Simulation summary

## V2Ru2CoPt3 (Fmmm)
PBEsol results
ΔH_f: -0.34 eV atom⁻¹

## Mg3ZnSeTe3 (R3m)
LDA results
hole effective mass (harmonic mean over directions): 0.341 m0

## BiIn4Ni4Sb3 (P-43m)
r2SCAN results
electronic density of states near the Fermi level (within about 0.4 eV): 0.398 states/eV per atom

## Ru2Al3 (I4/mmm), -4.5% biaxial strain in the (110) plane
r2SCAN results
volume: 12.7 Å^3/atom

## B4MnZr2 (Immm)
r2SCAN results
ΔH_f: -0.52 eV atom⁻¹

## Pd2Ti (I4/mmm)
r2SCAN results
ΔH_f: -0.66 eV atom⁻¹

## 2-manganese tetraphosphide, -1% biaxial strain in the (010) plane
MACE-MPA-0+D3(BJ) (machine-learned potential) results
lowest Γ-point phonon frequency excluding acoustic modes (imaginary reported as negative): 101.8 1/cm

## La2ScGe2 (Immm)
HSE06 results
remark: without LO-TO splitting
highest Γ-point phonon frequency: 244 1/cm

## TlMgScCl6 (P312)
vdW-DF2 results
elastic stiffness c33: 17.27 GPa
elastic stiffness c44: 9.64 GPa
Voigt-Reuss-Hill Poisson ratio ν_VRH: 0.318
longitudinal wave speed c_L in a polycrystal: 3.250 km s⁻¹
polycrystalline shear wave velocity: 1.680 km s⁻¹
Debye temperature from elastic constants: 181.0 K

## BaTl2Se4 (Cccm)
r2SCAN results
ΔH_f: -0.91 eV atom⁻¹

## Ag2PdF3Br (Amm2)
r2SCAN results
remark: doubtful
hole effective mass (harmonic mean over directions): 1.577 m0

## CdSeSn4Te4 (R3m)
HSE12 results
calculated direct gap E_g,dir: 0.521 eV
hole effective mass (harmonic mean over directions): 0.567 m0